DFT results

Crystal & System & Functional & Remark & Result \\
\hline
amorphous SiO2 with 4.1 OH per nm² & reaction O-[C6H12BO2]* + MoCl5 → O-MoCl4* + [C6H12BO2]Cl at a full inhibitor layer of pinacolborane (bound by HBpin + H* → BC6H12O2* + H2; 2.8 per nm²), 1.45 nm² cell, gas at 10 Pa & transition-state theory on rev-vdW-DF2//r²SCAN+rVV10 & not checked against measurements; one patch of a glass that a learned potential made; the reference layer relaxed to a lower form; the slab has a lower form; with estimated vibrations & log10 of the net rate per site in s⁻¹ at 250 °C, ignoring competing reactions -16.7; log10 of the net rate per site in s⁻¹ at 400 °C, ignoring competing reactions -13.1; log10 of the net rate per site in s⁻¹ at 550 °C, ignoring competing reactions -10.8 \\
gaseous PtOCl2 & name: dichlorooxoplatinum & r²SCAN-D4//ωB97X-D3(BJ) & not checked against measurements; a ground state's spin is unsure & IP_ad 9.59 eV; E(neutral) − E(anion) with both at the neutral equilibrium geometry 3.23 eV; EA_adiab 3.45 eV \\